DFT results

HgNi2O3 (R-3m) by r²SCAN+U => formation energy -1.0 eV/atom
rhombohedral TaCu₃O₄ (R3̄, rhombohedral) by DFT-r2SCAN => volume 12 Å³/atom
cubic NiCoFe₂ (Fm3̄m, cubic) by DFT-r2SCAN => bulk modulus 188 GPa
orthorhombic Pd₈V₃Ti (Pmmm, orthorhombic) by DFT-r2SCAN => bulk modulus 178 GPa